Calculated properties

crystal; system; functional; remark; A_iso(⁷⁵As) [MHz]; axial hyperfine interaction parameter b for ⁷⁵As (where A∥ = a + 2b) [MHz]
cubic gallium arsenide; Sn-for-As substitution, charge 0, spin 1/2, about C1 symmetry, nucleus: As with 4 Ga at 2.45 to 2.48 Å, 3.98 Å from the atom with the most spin; hybrid DFT (HSE06); "probably depends on the cell's size; sensitive to the k-mesh; the isotropic part lacks core polarization; in a test radical the isotropic part was over 25% off the all-electron value"; 20.7; 20.6